crystal  space group  system  theory  result
Na<sub>2</sub>PtI<sub>6</sub>  R-3  -3% axial strain in the [11-20] direction  HSEsol  calculated direct band gap 2.015 eV
Mg<sub>2</sub>Zn<sub>4</sub>S<sub>5</sub>Se  Pmm2  -  HSE06  calculated band gap E<sub>g</sub> 1.1 eV
YHfB<sub>4</sub>  Immm  -  SevenNet-0 (machine-learned potential)  B<sub>0</sub> 199 GPa
In<sub>4</sub>GaP<sub>2</sub>Sb<sub>3</sub>  R3m  with the lattice vectors of In<sub>4</sub>GaAs<sub>2</sub>Sb<sub>3</sub>  PET-OMat-S (machine-learned potential)  lowest Γ-point phonon frequency excluding acoustic modes (imaginary reported as negative) 27.33 cm^-1
Ti2TaAlC2  P63mc  -  HSE06  atomic volume 13 Å^3/atom
Mg<sub>2</sub>ZnS<sub>3</sub>  P6<sub>3</sub>/mcm  -  PET-OMAD-S (machine-learned potential)  formation enthalpy -1.2 eV per atom
Sc3PtZn2  P-3m1  -  r2SCAN+D3(BJ)-ATM  calculated band gap E<sub>g</sub> 0.0 eV
B3AlP3As  Amm2  at 4.5 GPa  HSE06  calculated band gap E<sub>g</sub> 0.4 eV